Task: estimate the r2SCAN+rVV10 with HSE06 band edges result for a Pt substitutional on In (Pt_In) in zinc-blende indium monoarsenide (remark: this method missed its lab check).
Answer: most positive stable charge state 1 e and lowest stable defect charge state 0.00 e